First-principles data

B3LYP-D4/C-PCM with 12 explicit outer waters gives aqueous-phase [AsCl3(H2O)] (seesaw, singlet) an average As–Cl bond length of 2.270 Å, a mean As–O(water) bond distance of 2.434 Å, a no. of H-bonds donated to outer H₂O of 2 and a number of H-bonds accepted from outer-shell waters of 1.